First-principles data

PtIr3Sr2Sb4 (P-4m2)
functional: DFT-r2SCAN
Ir 5d orbital occupancy per atom: 8.3
mean energy of the filled iridium 5d states measured from the Fermi level: -2.71 eV
Pt 5d orbital occupancy per atom: 9.2
mean energy of the filled platinum 5d states measured from the Fermi level: -3.55 eV
Sb 5s orbital occupancy per atom: 1.6
mean energy of the filled antimony 5s states measured from the Fermi level: -10.28 eV

Al2PdTi (P4/mmm)
functional: DFT-r2SCAN
Ti 3d orbital occupancy per atom: 3.0
mean energy of the filled titanium 3d states measured from the Fermi level: -1.40 eV
Pd 4d orbital occupancy per atom: 9.4
mean energy of the filled palladium 4d states measured from the Fermi level: -4.17 eV
Al 3p orbital occupancy per atom: 2.3
mean energy of the filled aluminum 3p states measured from the Fermi level: -3.56 eV

K2AtBr (R-3m)
functional: r2SCAN+rVV10
K 3p orbital occupancy per atom: 6.0
barycentre of the filled part of the K 3p band referenced to the valence band edge E_v: -12.71 eV
At 6p orbital occupancy per atom: 5.7
barycentre of the filled part of the At 6p band referenced to the valence band edge E_v: -0.67 eV
Br 4p orbital occupancy per atom: 5.8
barycentre of the filled part of the Br 4p band referenced to the valence band edge E_v: -1.74 eV

WPtCsO6 (Imma)
functional: DFT-r2SCAN
Cs 5p orbital occupancy per atom: 6.0
mean energy of the filled cesium 5p states measured from the Fermi level: -6.53 eV
Pt 5d orbital occupancy per atom: 7.3
mean energy of the filled platinum 5d states measured from the Fermi level: -4.44 eV
W 5d orbital occupancy per atom: 3.1
mean energy of the filled tungsten 5d states measured from the Fermi level: -4.78 eV